Calculated properties

DFT-r2SCAN gives the (10-1) Zr5TaN6 surface (C2/m) (Zr5TaN6-terminated, with Zr5TaN6 beneath) a shift of the outer N atoms toward the vacuum, relative to the slab midplane of 0.09 Å, a shift of the outer Zr atoms toward the vacuum, relative to the slab midplane of -0.11 Å and a shift of the outer Ta atoms toward the vacuum, relative to the slab midplane of -0.23 Å.
DFT-r2SCAN predicts that the (10-10) surface of NdCuIn (P-62m) (ending in half a plane of NdCuIn over In) has a shift of the outer Cu atoms toward the vacuum, relative to the slab midplane of -0.30 Å, a shift of the outer In atoms toward the vacuum, relative to the slab midplane of 0.05 Å and a shift of the outer Nd atoms toward the vacuum, relative to the slab midplane of -0.16 Å.
r2SCAN+rVV10 gives the (1-10) C5H16Cl2MgO9P2 surface (P-1) (terminated by H (out of H2O3), with 2 H (out of H3Cl), H (out of HO), C (out of CHP2O), H (out of H2O), C (out of CH), 2 H (out of H2O2), C (out of CH), H (out of 3 H), CO, 2 H (out of 3 H), H (out of CH), 2 O (out of H2O2), H (out of CH), HO (out of H2O), HP2O (out of CHP2O), HOCl (out of H4OCl), HO3 (out of H2O3) and CCl beneath) a shift of the outer H atoms toward the vacuum, relative to the slab midplane of 0.04 Å.
r2SCAN+U predicts that the (010) SrNi2(PO4)2 surface (P-1) (NiO-terminated, with O, O, P and O beneath) has a shift of the outer O atoms toward the vacuum, relative to the slab midplane of -0.05 Å and a shift of the outer Ni atoms toward the vacuum, relative to the slab midplane of -0.51 Å.
DFT-r2SCAN gives the (111) surface of B2 CoGa (Pm-3m) (ending in half a plane of Co over Ga) a shift of the outer Co atoms toward the vacuum, relative to the slab midplane of -0.28 Å.
DFT-r2SCAN predicts that the (100) orthorhombic Al2Mo3O12 surface (O-terminated, with O and MoO beneath) has a shift of the outer O atoms toward the vacuum, relative to the slab midplane of -0.07 Å.
DFT-r2SCAN gives the (101) NaNb3O8 surface (Ibam) (terminated by half a plane of O, with O beneath) a shift of the outer O atoms toward the vacuum, relative to the slab midplane of -0.26 Å.
r2SCAN+rVV10 predicts that the (001) surface of PtGe2Te2Se2 (C2/m) (ending in Se over GeTe) has a shift of the outer Se atoms toward the vacuum, relative to the slab midplane of 0.02 Å.
DFT-r2SCAN gives the (100) FePS surface (P21/c) (S-terminated, with Fe beneath) a shift of the outer S atoms toward the vacuum, relative to the slab midplane of -0.10 Å.
DFT-r2SCAN predicts that the (001) surface of YRhGa (Pnma) (ending in Y over Rh) has a shift of the outer Y atoms toward the vacuum, relative to the slab midplane of -0.13 Å.
DFT-r2SCAN gives the (01-12) surface of MgB9N (R-3m) (ending in Mg (out of MgN) over N (out of MgN) and B) a shift of the outer Mg atoms toward the vacuum, relative to the slab midplane of -0.42 Å.
DFT-r2SCAN gives the (10-10) NdAuSn surface (P63mc) (AuSn-terminated, with 2 Nd beneath) a shift of the outer Au atoms toward the vacuum, relative to the slab midplane of -0.21 Å and a shift of the outer Sn atoms toward the vacuum, relative to the slab midplane of 0.08 Å.
DFT-r2SCAN gives the (010) Ca3CuIrO6 surface (C2/c) (Ca2O2-terminated, with Ca beneath) a shift of the outer Ca atoms toward the vacuum, relative to the slab midplane of -0.19 Å and a shift of the outer O atoms toward the vacuum, relative to the slab midplane of -0.04 Å.
DFT-r2SCAN predicts that the (110) SiO2 surface (I-43m) (terminated by half a plane of O, with 2 Si beneath) has a shift of the outer O atoms toward the vacuum, relative to the slab midplane of 0.14 Å.
DFT-r2SCAN gives the (010) surface of AgAuS4 (P2/c) (ending in Ag over 2 S) a shift of the outer Ag atoms toward the vacuum, relative to the slab midplane of -1.06 Å.
DFT-r2SCAN predicts that the (110) chalcopyrite CuAlS2 surface (CuAlS2-terminated, with CuAlS2 beneath) has a shift of the outer Cu atoms toward the vacuum, relative to the slab midplane of -0.52 Å and a shift of the outer Al atoms toward the vacuum, relative to the slab midplane of -0.56 Å.
DFT-r2SCAN predicts that the (010) PtGe2 surface (Pnnm) (Ge-terminated, with Pt beneath) has a shift of the outer Ge atoms toward the vacuum, relative to the slab midplane of -0.10 Å.
DFT-r2SCAN gives the (110) surface of Ag2GeSeS2 (Cmc21) (ending in GeSeS over Ag) a shift of the outer Ge atoms toward the vacuum, relative to the slab midplane of -0.51 Å, a shift of the outer Se atoms toward the vacuum, relative to the slab midplane of 0.26 Å and a shift of the outer S atoms toward the vacuum, relative to the slab midplane of 0.00 Å.
DFT-r2SCAN gives the (001) TaPd2 surface (Immm) (Pd-terminated, with Ta beneath) a shift of the outer Pd atoms toward the vacuum, relative to the slab midplane of -0.04 Å.
DFT-r2SCAN gives the (10-10) MoNiP2 surface (P63/mmc) (P-terminated, with MoNi beneath) a shift of the outer P atoms toward the vacuum, relative to the slab midplane of 0.04 Å.
r2SCAN+rVV10 gives the (010) surface of GaAl4Sb5 (Imm2) (ending in AlSb over AlSb and GaSb) a shift of the outer Al atoms toward the vacuum, relative to the slab midplane of -0.52 Å and a shift of the outer Sb atoms toward the vacuum, relative to the slab midplane of 0.25 Å.
DFT-r2SCAN predicts that the (101) TaVO5 surface (Pnma) (O-terminated, with 2 O and V beneath) has a shift of the outer O atoms toward the vacuum, relative to the slab midplane of 0.10 Å.
DFT-r2SCAN predicts that the (010) ZrPd5 surface (Cmmm) (terminated by 2 Pd, with ZrPd beneath) has a shift of the outer Pd atoms toward the vacuum, relative to the slab midplane of -0.04 Å.
DFT-r2SCAN predicts that the (111) InF2 surface (C2/c) (F-terminated, with F beneath) has a shift of the outer F atoms toward the vacuum, relative to the slab midplane of -0.04 Å.
DFT-r2SCAN predicts that the (100) Cu3Au-type TaIr3 surface (terminated by half a plane of Ir, with TaIr beneath) has a shift of the outer Ir atoms toward the vacuum, relative to the slab midplane of -0.26 Å.
DFT-r2SCAN predicts that the (111) La6In2CO surface (Fm-3m) (terminated by half a plane of O, with La3In beneath) has a shift of the outer O atoms toward the vacuum, relative to the slab midplane of -0.58 Å.
DFT-r2SCAN gives the (100) Hf2GaSb3 surface (P-4m2) (terminated by half a plane of HfGaSb, with HfSb2 beneath) a shift of the outer Hf atoms toward the vacuum, relative to the slab midplane of -0.44 Å, a shift of the outer Ga atoms toward the vacuum, relative to the slab midplane of -0.10 Å and a shift of the outer Sb atoms toward the vacuum, relative to the slab midplane of 0.25 Å.
r2SCAN+U gives the (010) AgMgNiF6 surface (C2/c) (Mg-terminated, with 2 F and NiF2 beneath) a shift of the outer Mg atoms toward the vacuum, relative to the slab midplane of -0.26 Å.
DFT-r2SCAN predicts that the (111) surface of BaSn2O3 (C2/c) (ending in Sn over Ba) has a shift of the outer Sn atoms toward the vacuum, relative to the slab midplane of 0.00 Å.
DFT-r2SCAN gives the (100) MoSi surface (P4/nmm) (terminated by half a plane of MoSi, with MoSi beneath) a shift of the outer Mo atoms toward the vacuum, relative to the slab midplane of -0.20 Å and a shift of the outer Si atoms toward the vacuum, relative to the slab midplane of -0.15 Å.
r2SCAN+rVV10 predicts that the (101) surface of K2Na3SiP3 (Pnma) (ending in Na over P) has a shift of the outer Na atoms toward the vacuum, relative to the slab midplane of 0.07 Å.
r2SCAN+U+rVV10 predicts that the (10-10) surface of Ni(OH)2 (P-3m1) (ending in OH over Ni) has a shift of the outer H atoms toward the vacuum, relative to the slab midplane of 0.68 Å and a shift of the outer O atoms toward the vacuum, relative to the slab midplane of -0.17 Å.